Calculations on a vacancy of Si next to a vacancy of Si in diamond cubic Si (Fd-3m) (net spin 0 μB at charge 0 and 1 μB at charge -1) with HISS (remark: may be a broken-symmetry spin state; the spin is unsure; such values missed their lab check) yield a vertical emission energy if radiative (electron capture at charge 0) of 0.18 eV, a vertical photoionization energy (electron release from charge -1) of 0.65 eV, a vertical emission energy if radiative (hole capture at charge -1) of 0.77 eV and a vertical photoionization energy (hole release from charge 0) of 1.24 eV.
Calculations on platinum in an interstitial position in B-tantalum pentoxide with DD-RSH-CAM (remark: a lower state may be missing; spin-orbit coupling matters here, and is left out; less sure for a partly filled d or f shell; this method missed its lab check) yield a transition level above valence band (+4/+2) of 3.19 eV, a transition level below conduction band (+4/+2) of 2.46 eV, a transition level above valence band (+2/0) of 3.53 eV and a transition level below conduction band (+2/0) of 2.12 eV.
Calculations on the reaction OH* + aniline → NHPh* + H2O on a-TiO2 slab with 4.1 surface OH per nm² (1.46 nm² cell) with r²SCAN+rVV10 (remark: not checked against measurements; one patch of a glass that a learned potential made) yield a reaction energy (from the separated reactants to the adsorbed products) of -0.80 eV, a reaction energy (from the separated reactants to the separated products) of 0.05 eV and a desorption energy of the gaseous product of 0.86 eV.
With B3LYP-D4/C-PCM, we obtain for the second transition state in the aqueous cleavage of the Sn-O bond of Sn(OH)3-OGa(OH)2(H2O) (a cluster model of an oxide of In, Ga, Zn or Sn, such as IGZO or ITO) by H2O2 (keeping its O-O bond) (3 further explicit waters, etchant at 1 mol/L, a path on which the metal first binds the new group; at this point: 2 H transfers) a Sn-O distance (bond to the leaving group) of 2.003 Å and a magnitude of the imaginary frequency of 620 cm-1.
Calculations on the reaction Mo(PhEt)2 → C16H19Mo* + H* (by C-H scission, on the surface's metal atoms; Mo(PhEt)2 = bis(ethylbenzene)molybdenum) at a full inhibitor layer of pyridine (bound by pyridine → C5H4N* + ½ H2; 4.5 per nm²) on bare (100) face of TiN (1.78 nm² cell, gas at 10 Pa) with transition-state theory on rev-vdW-DF2//r²SCAN+rVV10 (remark: not checked against measurements; a structure isn't fully relaxed; its electronic state is in doubt; other bonds change too; the inhibitors move aside, over an unknown barrier; with estimated vibrations) yield a log10 of the reaction probability per collision (250 °C) of -25.0.
Calculations on an In atom (neighbours O at 2.05, 2.09, 2.10 and 2.16 Å; H at 2.25 Å; nearest metal Ga at 3.23 Å; 2.25 Å from the defect) at an O vacancy holding one H (charge 0; as H on metal; the missing O was bonded to 2 In and 1 Ga; nearest metals Ga at 1.6 Å, In at 2.3 Å, In at 3.2 Å, Ga at 3.3 Å and In at 3.6 Å) in low-density non-crystalline InGaZnO4 (mass density 4.75 g/cm³) with HSE06 on r²SCAN geometries (remark: not checked against measurements; a learned potential made the glass; this method's Ga and In couplings were 30 to 70% too small in two measured radicals; the isotropic part lacks core polarization; this form is never the stable one in HSE06) yield an isotropic ¹¹⁵In hyperfine coupling of 296 MHz, a principal ¹¹⁵In hyperfine value (smallest in size) of 289 MHz, a principal ¹¹⁵In hyperfine value (middle in size) of 289 MHz and a principal ¹¹⁵In hyperfine value (largest in size) of 311 MHz.
With PBEsol ΔSCF on r²SCAN+rVV10 geometries, we obtain for a C atom (in C12H33HfN4; bonded to 3 H and C; C-C 1.51 Å) of reacted Hf(NEtMe)4 (turned into C12H33HfN4 (with H from the slab, on O)) on α-quartz SiO2(0001) surface at a geminal hydroxyl coverage of 9.7 nm⁻² (coverage 0.70 per nm²) (remark: its lab check passed, but had no case like this; other products may be lower) a core-level C 1s binding energy (from the vacuum level of the adsorbate-free surface, calibrated to one measured line) of 290.62 eV.
With PBEsol, we obtain for wurtzite GaN with In on 16.7% of the cation sites ((0001) film at +1% biaxial strain, one quasi-random Ga40In8N48 cell) (remark: not checked against measurements) a static permittivity perpendicular to c (at fixed strain) of 11.13 and a static permittivity along c (at fixed strain) of 12.15.
Calculations on a threefold-coordinated N with a dangling bond (bonded to three Ga) near SiO2/Al0.25Ga0.75N interfaces on polar Al0.25Ga0.75N faces (0.9 Å into the Al0.25Ga0.75N from interface 2, the N face, (000-1), of Al0.25Ga0.75N against SiO2, total charge +1, reaction: N-H + H on an anion → bare N + H2) with r²SCAN + transition-state theory with a kT/h prefactor (remark: one path at one site in one model; a lower spin state wasn't relaxed; not checked against measurements) yield a log10 of the zero-point-corrected forward rate per second (at 125 °C) of -55.2 and a log10 of the zero-point-corrected forward rate per second (at 400 °C) of -27.1.
Calculations on the gas-phase dissociation TiF4(NMe3) → TiF3(NMe3) + F with r²SCAN-D4//ωB97X-D3(BJ) (remark: not checked against measurements) yield a bond dissociation energy at 0 K of 5.86 eV.
With r2SCAN, we obtain for a nickel substitutional on lanthanum in A-type lanthanum oxide (in its lowest form at each charge) (remark: not checked against measurements) a relaxation volume (charge -2, Fermi level at the valence band top) of 2.2 Å³ and a relaxation volume (charge -2, Fermi level at the conduction band bottom) of 1.7 Å³.
Calculations on a tin substitutional on hafnium in monoclinic hafnium oxide (#14) (charge -2, atom: Sn with 7 O at 2.14 to 2.60 Å, part of the defect) with HSE06 ΔSCF on r²SCAN geometries (remark: such values missed their lab check, which had only other elements) yield a core-level Sn 3d binding-energy shift (relative to Sn on Hf's site at charge 0) of -2.48 eV.